[DFT-PBEsol] cubic K2SiF6(110) surface, 8.6 Å thick film: surface energy = 0.2 J/m2